Simulation summary

compound; symmetry; functional; result
C6H9ClN2O6S; P21; r2SCAN+rVV10; "per-atom electron population of the occupied N(2p) states 4.1; occupied N 2p band center relative to the valence band maximum -5.96 eV; per-atom electron population of the occupied S(3p) states 1.6; occupied S 3p band center relative to the valence band maximum -6.79 eV; per-atom electron population of the occupied Cl(3p) states 1.4; occupied Cl 3p band center relative to the valence band maximum -7.45 eV"
Ti4InC2Bi; P-6m2; DFT (r2SCAN); "per-atom electron population of the occupied C(2p) states 3.4; E_F-referenced center of mass of the occupied C 2p partial DOS -3.69 eV; per-atom electron population of the occupied Bi(6s) states 1.7; E_F-referenced center of mass of the occupied Bi 6s partial DOS -12.02 eV; per-atom electron population of the occupied Bi(6p) states 3.5"
Ra4Au; Pm-3m; DFT (r2SCAN); "per-atom electron population of the occupied Au(5d) states 9.8; E_F-referenced center of mass of the occupied Au 5d partial DOS -4.78 eV"
C14H12ClN5; P-1; r2SCAN+rVV10; "per-atom electron population of the occupied Cl(3p) states 5.0; occupied Cl 3p band center relative to the valence band maximum -3.71 eV"
ZrPdCuAl; P-3m1; DFT (r2SCAN); "per-atom electron population of the occupied Zr(4d) states 3.0; E_F-referenced center of mass of the occupied Zr 4d partial DOS -2.34 eV; per-atom electron population of the occupied Pd(4d) states 9.2; E_F-referenced center of mass of the occupied Pd 4d partial DOS -3.91 eV; per-atom electron population of the occupied Cu(3d) states 9.7; E_F-referenced center of mass of the occupied Cu 3d partial DOS -3.60 eV"
TlMnPuCl6; P-31c; r2SCAN+U; "per-atom electron population of the occupied Pu(5f) states 5.2; occupied Pu 5f band center relative to the valence band maximum -0.55 eV; per-atom electron population of the occupied Cl(3p) states 5.5; occupied Cl 3p band center relative to the valence band maximum -2.80 eV"
Sr2RhIr3Sb4; P-4m2; DFT (r2SCAN); "per-atom electron population of the occupied Sb(5p) states 3.5; E_F-referenced center of mass of the occupied Sb 5p partial DOS -4.07 eV"
Ag3Mn3VS8; R-3m; DFT (r2SCAN); "per-atom electron population of the occupied Ag(4d) states 9.8; E_F-referenced center of mass of the occupied Ag 4d partial DOS -3.81 eV; per-atom electron population of the occupied Mn(3d) states 5.2; E_F-referenced center of mass of the occupied Mn 3d partial DOS -3.54 eV; per-atom electron population of the occupied V(3d) states 3.6; E_F-referenced center of mass of the occupied V 3d partial DOS -2.12 eV"
sodium metaniobate (phase Q); -; DFT (r2SCAN); "per-atom electron population of the occupied Nb(4d) states 2.5; occupied Nb 4d band center relative to the valence band maximum -3.50 eV; per-atom electron population of the occupied O(2p) states 4.9; occupied O 2p band center relative to the valence band maximum -2.06 eV"
La5O2NS4; C2/m; DFT (r2SCAN); "per-atom electron population of the occupied La(5d) states 1.5; occupied La 5d band center relative to the valence band maximum -2.84 eV; per-atom electron population of the occupied La(4f) states 0.2; occupied La 4f band center relative to the valence band maximum -1.84 eV; per-atom electron population of the occupied O(2p) states 4.7; occupied O 2p band center relative to the valence band maximum -3.03 eV"
ScVGe; I4/mmm; DFT (r2SCAN); "per-atom electron population of the occupied Ge(4p) states 3.4; E_F-referenced center of mass of the occupied Ge 4p partial DOS -2.54 eV"
HfZrMoNi; F-43m; DFT (r2SCAN); "per-atom electron population of the occupied Hf(5d) states 3.0; E_F-referenced center of mass of the occupied Hf 5d partial DOS -2.07 eV; per-atom electron population of the occupied Zr(4d) states 3.0; E_F-referenced center of mass of the occupied Zr 4d partial DOS -2.12 eV; per-atom electron population of the occupied Mo(4d) states 5.6; E_F-referenced center of mass of the occupied Mo 4d partial DOS -1.53 eV"
Sr2Ge2Si; C2/m; DFT (r2SCAN); "per-atom electron population of the occupied Ge(4s) states 1.5; E_F-referenced center of mass of the occupied Ge 4s partial DOS -8.44 eV; per-atom electron population of the occupied Ge(4p) states 3.3; E_F-referenced center of mass of the occupied Ge 4p partial DOS -2.54 eV; per-atom electron population of the occupied Si(3p) states 3.2; E_F-referenced center of mass of the occupied Si 3p partial DOS -2.92 eV"
La7Zn; Fm-3m; DFT (r2SCAN); "per-atom electron population of the occupied La(5d) states 2.4; E_F-referenced center of mass of the occupied La 5d partial DOS -0.94 eV; per-atom electron population of the occupied La(4f) states 0.1; E_F-referenced center of mass of the occupied La 4f partial DOS -0.61 eV; per-atom electron population of the occupied Zn(3d) states 10; E_F-referenced center of mass of the occupied Zn 3d partial DOS -6.82 eV"
Fr2Ga2Sb2O7; P-3m1; DFT (r2SCAN); "per-atom electron population of the occupied Sb(5p) states 1.6; occupied Sb 5p band center relative to the valence band maximum -2.58 eV; per-atom electron population of the occupied O(2p) states 5.0; occupied O 2p band center relative to the valence band maximum -1.94 eV"
MgZr2TaN4; P2/m; DFT (r2SCAN); "per-atom electron population of the occupied Zr(4d) states 2.4; E_F-referenced center of mass of the occupied Zr 4d partial DOS -4.50 eV; per-atom electron population of the occupied Ta(5d) states 3.1; E_F-referenced center of mass of the occupied Ta 5d partial DOS -4.70 eV; per-atom electron population of the occupied N(2p) states 4.3; E_F-referenced center of mass of the occupied N 2p partial DOS -5.25 eV"
SrAsH; P21/m; DFT (r2SCAN); "per-atom electron population of the occupied As(4s) states 1.7; occupied As 4s band center relative to the valence band maximum -10.12 eV; per-atom electron population of the occupied As(4p) states 4.5; occupied As 4p band center relative to the valence band maximum -1.93 eV; per-atom electron population of the occupied H(1s) states 1.1; occupied H 1s band center relative to the valence band maximum -6.94 eV"
Fe2Ni2Pd2Pt; C2/m; DFT (r2SCAN); "per-atom electron population of the occupied Pt(5d) states 9.1; E_F-referenced center of mass of the occupied Pt 5d partial DOS -3.79 eV"
Hf2Ti3Ir; P63/mmc; DFT (r2SCAN); "per-atom electron population of the occupied Hf(5d) states 3.1; E_F-referenced center of mass of the occupied Hf 5d partial DOS -1.27 eV; per-atom electron population of the occupied Ti(3d) states 2.9; E_F-referenced center of mass of the occupied Ti 3d partial DOS -1.34 eV; per-atom electron population of the occupied Ir(5d) states 7.9; E_F-referenced center of mass of the occupied Ir 5d partial DOS -3.40 eV"
LiMnInCl6; P42nm; r2SCAN+U; "per-atom electron population of the occupied Mn(3d) states 5.2; occupied Mn 3d band center relative to the valence band maximum -2.60 eV; per-atom electron population of the occupied In(5s) states 0.8; occupied In 5s band center relative to the valence band maximum -6.64 eV; per-atom electron population of the occupied In(5p) states 1.4; per-atom electron population of the occupied Cl(3p) states 5.6"
rock-salt MnN; Fm-3m; DFT (r2SCAN); "per-atom electron population of the occupied Mn(3d) states 5.2; E_F-referenced center of mass of the occupied Mn 3d partial DOS -3.88 eV; per-atom electron population of the occupied N(2p) states 4.4; E_F-referenced center of mass of the occupied N 2p partial DOS -5.06 eV"
Ca3AuN; Pnma; DFT (r2SCAN); "per-atom electron population of the occupied Au(5d) states 9.9; E_F-referenced center of mass of the occupied Au 5d partial DOS -4.53 eV; per-atom electron population of the occupied N(2p) states 4.9; E_F-referenced center of mass of the occupied N 2p partial DOS -2.06 eV"
CuAu5Zn6; Immm; DFT (r2SCAN); "per-atom electron population of the occupied Cu(3d) states 9.8; E_F-referenced center of mass of the occupied Cu 3d partial DOS -3.15 eV; per-atom electron population of the occupied Au(5d) states 9.8; E_F-referenced center of mass of the occupied Au 5d partial DOS -5.23 eV; per-atom electron population of the occupied Zn(3d) states 10; E_F-referenced center of mass of the occupied Zn 3d partial DOS -7.91 eV"
CaLa5Mg6; Cmmm; DFT (r2SCAN); "per-atom electron population of the occupied La(5d) states 2.8; E_F-referenced center of mass of the occupied La 5d partial DOS -1.09 eV; per-atom electron population of the occupied La(4f) states 0.1; E_F-referenced center of mass of the occupied La 4f partial DOS -0.59 eV"
La3Pd4In7; C2/m; DFT (r2SCAN); "per-atom electron population of the occupied La(5d) states 2.1; E_F-referenced center of mass of the occupied La 5d partial DOS -2.32 eV; per-atom electron population of the occupied La(4f) states 0.2; E_F-referenced center of mass of the occupied La 4f partial DOS -1.66 eV; per-atom electron population of the occupied Pd(4d) states 9.3; E_F-referenced center of mass of the occupied Pd 4d partial DOS -3.21 eV"
KPbVO4; Pnma; DFT (r2SCAN); "per-atom electron population of the occupied K(3p) states 6.0; occupied K 3p band center relative to the valence band maximum -11.78 eV; per-atom electron population of the occupied Pb(6s) states 1.8; occupied Pb 6s band center relative to the valence band maximum -5.16 eV; per-atom electron population of the occupied Pb(6p) states 0.9; occupied Pb 6p band center relative to the valence band maximum -2.97 eV"
NbZnAl; Amm2; DFT (r2SCAN); "per-atom electron population of the occupied Nb(4d) states 4.6; E_F-referenced center of mass of the occupied Nb 4d partial DOS -1.75 eV; per-atom electron population of the occupied Zn(3d) states 9.9; E_F-referenced center of mass of the occupied Zn 3d partial DOS -7.64 eV; per-atom electron population of the occupied Al(3p) states 2.6; E_F-referenced center of mass of the occupied Al 3p partial DOS -3.67 eV"
ZnNi2SbO6; R3; r2SCAN+U; "per-atom electron population of the occupied Sb(5p) states 1.0; E_F-referenced center of mass of the occupied Sb 5p partial DOS -5.60 eV; per-atom electron population of the occupied O(2p) states 5.1; E_F-referenced center of mass of the occupied O 2p partial DOS -3.67 eV"
Ce2O(PO4)2; Cmce; DFT (r2SCAN); "per-atom electron population of the occupied Ce(5d) states 1.3; occupied Ce 5d band center relative to the valence band maximum -2.99 eV; per-atom electron population of the occupied Ce(4f) states 0.9; occupied Ce 4f band center relative to the valence band maximum -1.28 eV; per-atom electron population of the occupied P(3p) states 1.0; occupied P 3p band center relative to the valence band maximum -4.68 eV"
La2Ni4AgAs3; P-4m2; DFT (r2SCAN); "per-atom electron population of the occupied Ag(4d) states 9.8; E_F-referenced center of mass of the occupied Ag 4d partial DOS -5.49 eV; per-atom electron population of the occupied As(4s) states 1.6; E_F-referenced center of mass of the occupied As 4s partial DOS -11.70 eV; per-atom electron population of the occupied As(4p) states 3.8; E_F-referenced center of mass of the occupied As 4p partial DOS -3.95 eV"
PaUAs4; P4mm; DFT (r2SCAN); "per-atom electron population of the occupied Pa(6d) states 3.0; per-atom electron population of the occupied Pa(5f) states 1.7; E_F-referenced center of mass of the occupied Pa 5f partial DOS -1.44 eV; per-atom electron population of the occupied U(6d) states 2.7; per-atom electron population of the occupied U(5f) states 2.9; E_F-referenced center of mass of the occupied U 5f partial DOS -0.83 eV"
LiHBrCl; Cm; r2SCAN+rVV10; "per-atom electron population of the occupied H(1s) states 0.5; occupied H 1s band center relative to the valence band maximum -5.29 eV; per-atom electron population of the occupied Br(4p) states 5.7; occupied Br 4p band center relative to the valence band maximum -0.75 eV; per-atom electron population of the occupied Cl(3p) states 5.4; occupied Cl 3p band center relative to the valence band maximum -2.35 eV"